DFT results

1. amorphous InGaZnO₄, Zn atom (bonded to 4 O and 1 H; to 5 O without the defect; 1.70 Å from the defect) at interstitial H (charge -1; as H on metal; nearest metals Ga at 1.7 Å, Zn at 1.7 Å, Zn at 2.8 Å, Ga at 3.1 Å and Zn at 3.2 Å): r²SCAN (remark: not checked against measurements; a learned potential made the glass; usually not the lowest form at this charge; without the cell's charged background, about 0.2 eV higher per unit of positive charge; with the core hole its sign may differ) initial-state zinc 1s core-electron binding energy minus its mean value in the film without defects 0.08 eV, initial-state Zn 1s core-level binding energy shift relative to the same atom in the defect-free structure 0.00 eV